First-principles data

| crystal | symmetry | theory | result |
|---|---|---|---|
| CsCuC<sub>2</sub> | P4<sub>2</sub>/mmc | DFT-r2SCAN | polycrystalline shear modulus in the Voigt-Reuss-Hill approximation 11.78 GPa; Young's modulus (Voigt–Reuss–Hill average) 31.19 GPa; c<sub>11</sub> 148.5 GPa; c<sub>12</sub> 4.38 GPa; c<sub>13</sub> 8.87 GPa |
| ZrTi<sub>3</sub>Te<sub>8</sub> | R-3m | rVV10 | polycrystalline shear modulus in the Voigt-Reuss-Hill approximation 11.77 GPa; Young's modulus (Voigt–Reuss–Hill average) 31.13 GPa; c<sub>11</sub> 66.85 GPa; c<sub>12</sub> 18.73 GPa; c<sub>13</sub> 16.03 GPa; c<sub>33</sub> 38.06 GPa |